- Mg3Y4Ru2 (P2/m, #10), (110) face, 3.4 Å thick film: DFT (PBEsol) DOS near E_F (about ±0.2 eV) 0.819 states/eV per atom
- TiWB2 (Amm2, #38): DFT (PBEsol) DOS near E_F (about ±0.2 eV) 0.208 states/eV per atom, average Fermi velocity 4.801 10⁵ m/s